DFT results

Formula; Symmetry; System; Theory; Remark; Result
cubic CuO4Rh2; -; O-site F, substitution level 1/16; PBEsol+DMFT; doubtful: differences from other cells or methods may come from unequal k-meshes, smearings or other settings; "largest lasting moment of a d shell in the paramagnet 0.068 μB; largest instantaneous moment of a d shell 1.063 μB"
BeHSbSr (11-20); P3m1, trigonal; 4.2 Å thick film; DFT-LDA; -; electron affinity 3.19 eV
AuCuNi3Sn2; Cm; -; DFT (PBEsol); -; elastic Debye temperature 224.4 K
BaIn (001); Cmcm, orthorhombic; 8.2 Å thick film; r2SCAN meta-GGA; -; "mean distance to the nearest neighbour 3.295 Å; distance between the film's outermost nuclei 6.021 Å; shortest distance between two atoms 2.954 Å"
CoMoNiSi3; Pm, monoclinic; -; r2SCAN meta-GGA; -; energy of formation -0.26 eV/atom
Ba3Bi4Sc2 (010); C2/m, monoclinic; 7.4 Å thick film; r2SCAN meta-GGA; -; electron affinity 3.18 eV
IS8Se18; P1, triclinic; pair in the close arrangement; BEEF-vdW; doubtful: it includes the strain energy of another functional's geometry; interaction energy of the pair (negative for attraction) -0.981 eV
AuBa2Ca (11-20); R3m, rhombohedral; 6.7 Å thick film; HSE06 hybrid DFT; doubtful: it includes the strain energy of another functional's geometry; surface energy 0.40 J/m2
Ga2Sc3Zn; P4/mmm, tetragonal; -; r2SCAN meta-GGA; -; density of states within about 0.4 eV of the Fermi level 0.518 states/eV per atom
C3Hf4N3Zr2; Pmm2, orthorhombic; neutral Hf vacancy defect (site 1 of 4), vs. pure elements, 24 atoms/cell; DFT (PBEsol); -; defect formation energy 6.83 eV
SrMg2O3; Immm; (100) surface, 10.0 Å film; r2SCAN+D3(BJ)-ATM; -; electron affinity 1.75 eV
Nb5Te; Cmmm, orthorhombic; -; PET-OMat-S (machine-learned potential); -; bulk modulus 157 GPa